DFT results

Formula; Symmetry; System; Theory; D(E) averaged from about 0.2 eV below to about 0.2 eV above EF [states/eV per atom]
SbP₅; Cm, no. 8; -; DFT-LDA; 0.096
intermetallic Ta₂Nb₃Pd; Cmmm, no. 65; -; r²SCAN+rVV10; 0.875
intermetallic RePd₅; Cmmm, no. 65; -; optB88-vdW; 0.941
SnAu₂SbBi₂; Cm, no. 8; at 1 GPa; optPBE-vdW; 0.321